Simulation summary

crystal & method & energy relative to the quartz analog [kJ/mol per T] \\
\hline
FER-type SiO2 at 270 K and 1 bar & PBE-D3(BJ) & 10.3 \\